{"compound": "Mn6Co5Ga", "space_group": "Cm", "system": "neutral Co vacancy", "method": "r²SCAN", "change of the net moment by a vacancy [μB]": 1.41}
{"compound": "scandium orthotantalate", "space_group": "Cmmm", "system": "Va_{O}⁰", "method": "r²SCAN", "change of the net moment by a vacancy [μB]": 0.49}
{"compound": "Ca₂Ru₃O₈", "space_group": "C2/m", "system": "Va_{O}⁰", "method": "r²SCAN", "change of the net moment by a vacancy [μB]": 4}
{"compound": "Au₃HfTe₄", "space_group": "P4̄3m", "system": "Va_{Au}⁰", "method": "r2SCAN+rVV10", "change of the net moment by a vacancy [μB]": 0.00}